Simulation summary

Rh$_4$Ru(001) slab (I4/m, #87), 5.7 Å thick by mBEEF (remark: doubtful: it includes the strain energy of another functional's geometry) -> surface energy γ 2.63 J/m^2
V$_3$ZrC$_4$ (R$\bar{3}$m, #166) by r²SCAN+SOC (remark: doubtful: it includes the strain energy of another functional's geometry) -> E$_f$ -0.62 eV atom⁻¹
CmAs(001) slab (Fm$\bar{3}$m, #225), 11.6 Å thick by HSE06 -> calculated VBM–CBM gap 0.00 eV
Ca3SnF2 (Cmcm), Ag substituting for Ca (4-fold site), 1 in 12 by PBEsol -> substitution energy E$_{sub}$ 2.74 eV
AlNb$_4$C$_2$P (P$\bar{6}$m2, #187), neutral Al on the Nb site (Al$_{\mathrm{Nb}}$) (site 1 of 2), 32-atom supercell, elemental reference states by LDA (remark: doubtful: it includes the strain energy of another functional's geometry) -> defect formation enthalpy ΔH$_f$ 2.56 eV
InAu$_3$Pd(010) slab (Cmcm, #63), 10.7 Å thick by PBEsol -> DOS within ~0.2 eV of E$_F$ 0.412 states/eV per atom
In$_5$Y$_4$Ba(110) slab (P4/mmm, #123), 8.0 Å thick by r2SCAN -> DOS within ~0.2 eV of E$_F$ 0.825 states/eV per atom
Na3Sr3Sb2Bi, (10-10) film, about 14 Å thick (on the ordered crystal's own axes), with Ca for the outermost Sr by PBEsol -> mean nearest-neighbour distance 3.162 angstrom, thickness d from the bottommost to the topmost atom 12.30 angstrom, nearest-neighbor distance between a substituted site and the rest of the film 3.009 angstrom